DFT results

[PET-OMat-S (machine-learned potential)] WAs2 [No. 12], +3% uniaxial strain along [100]: E(ε) − E(0) = 8.699 meV per atom, uniaxial tensile stress (negative in compression) = 5.243 GPa
[LDA] AlBNP [No. 187], +4.5% shear strain between [1-100] and [11-20]: E(ε) − E(0) = 11.94 meV per atom, shearing stress = 6.128 GPa
[PET-OMat-S (machine-learned potential)] TaGe2 [No. 139], +3% uniaxial strain along [100]: E(ε) − E(0) = 5.209 meV per atom, uniaxial tensile stress (negative in compression) = 3.439 GPa
[CHGNet 0.3.0+D3(BJ) (machine-learned potential)] Zr3Se2S4 [No. 2], -0.5% biaxial strain in the (001) plane: E(ε) − E(0) = 0.281 meV per atom, half-trace of the in-plane stress tensor (compression negative) = -0.412 GPa
[SevenNet-l3i5 (machine-learned potential)] SnCuAg2 [No. 25], +2% uniaxial strain along [010], other dimensions held: E(ε) − E(0) = 1.964 meV per atom, uniaxial tensile stress (negative in compression) = 1.693 GPa
[CHGNet 0.3.0 (machine-learned potential)] beta-Cu2P2O7, +1% biaxial strain in the (100) plane (remark: not the ground state): E(ε) − E(0) = 0.297 meV per atom, half-trace of the in-plane stress tensor (compression negative) = 0.660 GPa
[GGA-PBEsol] nitratine (NaNO3) [No. 167], +0.5% uniaxial strain along [11-20]: E(ε) − E(0) = 0.012 meV per atom, uniaxial tensile stress (negative in compression) = 0.196 GPa
[GGA-PBEsol] ordered Ge0.75Si0.25 [No. 187], +3% uniaxial strain along [0001]: E(ε) − E(0) = 8.929 meV per atom, uniaxial tensile stress (negative in compression) = 4.238 GPa
[GGA-PBEsol] Ga3InSc2N6 [No. 6], +1.5% biaxial strain in the (010) plane: E(ε) − E(0) = 6.243 meV per atom, half-trace of the in-plane stress tensor (compression negative) = 6.311 GPa
[MACE-MPA-0 (machine-learned potential)] WO3 [No. 1], -0.75% biaxial strain in the (001) plane (remark: doubtful): E(ε) − E(0) = 0.908 meV per atom, half-trace of the in-plane stress tensor (compression negative) = -1.153 GPa
[PET-OMAD-S (machine-learned potential)] HfNa3F8 [No. 63], -4.5% biaxial strain in the (010) plane, other dimensions held: E(ε) − E(0) = 16.43 meV per atom, half-trace of the in-plane stress tensor (compression negative) = -4.110 GPa
[GGA-PBE] In6Ga2Te7S [Amm2], +2% uniaxial strain along [100], other dimensions held: E(ε) − E(0) = 2.073 meV per atom, uniaxial tensile stress (negative in compression) = 1.082 GPa
[Stillinger-Weber (force field)] Mo2WS4TeSe, 2D form, +1.5% biaxial strain in its plane: E(ε) − E(0) = 5.139 meV per atom, avg. in-plane σ2D (tension > 0) = 1.752 N/m
[GGA-PBE] ordered Sc0.5In0.5N [No. 123], +3.6% uniaxial strain along [110], other dimensions held: E(ε) − E(0) = 12.51 meV per atom, uniaxial tensile stress (negative in compression) = 8.899 GPa
[GGA-PBEsol] La2SrP2Cl2 [No. 9], -1% biaxial strain in the (001) plane: E(ε) − E(0) = 1.019 meV per atom, half-trace of the in-plane stress tensor (compression negative) = -0.572 GPa
[MACE-MPA-0 (machine-learned potential)] brownmillerite Sr2In2O5 [Ima2], +1.6% uniaxial strain along [100], other dimensions held: E(ε) − E(0) = 1.688 meV per atom, uniaxial tensile stress (negative in compression) = 2.075 GPa
[PET-MAD-S 1.6 (machine-learned potential)] FeB4 [No. 58], -1.6% biaxial strain in the (100) plane: E(ε) − E(0) = 6.974 meV per atom, half-trace of the in-plane stress tensor (compression negative) = -10.14 GPa
[GGA-PBEsol] AlYO3 [No. 155], +2% biaxial strain in the (0001) plane, other dimensions held: E(ε) − E(0) = 12.48 meV per atom, half-trace of the in-plane stress tensor (compression negative) = 8.728 GPa
[GGA-PBEsol] Ge2Si3C5 [P3m1], -3% biaxial strain in the (0001) plane: E(ε) − E(0) = 36.88 meV per atom, half-trace of the in-plane stress tensor (compression negative) = -18.62 GPa
[GGA-PBEsol] AlGaInP3 [No. 156], +4.5% shear strain between [0001] and [11-20]: E(ε) − E(0) = 5.017 meV per atom, shearing stress = 1.617 GPa
[RPBE] ordered Sn1.5Ge0.5C [No. 119], +1.5% uniaxial strain along [110], other dimensions held: E(ε) − E(0) = 1.810 meV per atom, uniaxial tensile stress (negative in compression) = 1.792 GPa
[PET-MAD-S 1.6 (machine-learned potential)] Sn4Ni3 [No. 12], +0.5% uniaxial strain along [010]: E(ε) − E(0) = 0.128 meV per atom, uniaxial tensile stress (negative in compression) = 0.490 GPa
[GGA-PBEsol] ordered Zr0.25Ti0.75O2 [No. 6], -1% uniaxial strain along [100]: E(ε) − E(0) = 0.230 meV per atom, uniaxial tensile stress (negative in compression) = -0.354 GPa
[CHGNet 0.3.0 (machine-learned potential)] Zn5SSe2Te2 [Imm2], -2.4% uniaxial strain along [100], other dimensions held: E(ε) − E(0) = 2.622 meV per atom, uniaxial tensile stress (negative in compression) = -1.396 GPa